With B3LYP-D4/C-PCM with no outer waters, we obtain for the water-solvated [VO2(H2PO4)(H2O)3] complex (distorted octahedral, singlet, ligand bound by 1 phosphoryl O, protonated at phosphoryl O ×2; ligand, in any protonation state: phosphate) a bond length from V to the ligand's phosphoryl O of 1.936 Å, a bond length from V to oxo of 1.611 Å, a shortest bond length from V to water of 2.097 Å and a longest bond length from V to water of 2.313 Å.